formula, space group, observed, theory, formation energy [eV/atom]
Cd2MgS3, "Imm2, No. 44", -, DFT-r2SCAN, -1.09
Cu2ZrSeS2, C2/m, -, DFT-r2SCAN, -0.98
Cr2N, "P-31m, No. 162", formation enthalpy -105.4 kJ/mol (298 K), DFT-r2SCAN, -0.44
AgYOSe, "P4/nmm, No. 129", -, DFT-r2SCAN, -2.16
Y4GeTe4, "C2/m, No. 12", -, r2SCAN+rVV10, -1.58
Sr2BaSb2, "P-3m1, No. 164", -, r2SCAN+rVV10, -1.26
SnCdCu2Se2S2, "Fmm2, No. 42", -, DFT-r2SCAN, -0.48
Ba2Nd2Cu2Ti2O11, P4/mmm, -, DFT-r2SCAN, -2.92
MgGaVO4, Imma, -, r2SCAN+U, -2.60
ZnCu2GeTe3S, "Cm, No. 8", -, r2SCAN+rVV10, -0.27
Ru6Ca4O19, "I23, No. 197", -, DFT-r2SCAN, -1.72
PuTe, "Fm-3m, No. 225", -, r2SCAN+rVV10, -1.45
Sb2S3, "P21/c, No. 14", "Sb2S3 (antimonite, Pnma): formation enthalpy -34.656 kcal/mol (298 K)", r2SCAN+rVV10, -0.29
Sr2NbN3, C2/c, -, DFT-r2SCAN, -1.29
Cr5BaS8, "C2/m, No. 12", -, DFT-r2SCAN, -1.23
Ga3AsTe2Se, Cm, -, r2SCAN+rVV10, -0.46
pyrochlore Ru2In2O7, -, -, DFT-r2SCAN, -1.44
GaPSe2S2, "P1, No. 1", -, r2SCAN+rVV10, -0.43
TeSe2, "R-3m, No. 166", -, r2SCAN+rVV10, 0.00
defect chalcopyrite Al2CdS4, -, -, DFT-r2SCAN, -1.16
CoSb2O4, "P42/m, No. 84", -, r2SCAN+U, -1.45
AgRbF3, "I4/mcm, No. 140", -, DFT-r2SCAN, -2.07
Cd5OS4, I-4m2, -, DFT-r2SCAN, -0.85
Cu3Ca2O5, "Immm, No. 71", -, DFT-r2SCAN, -1.71